Ba4Nb2O9 (P321), (10-10) slab | r²SCAN | surface energy 0.97 J/m2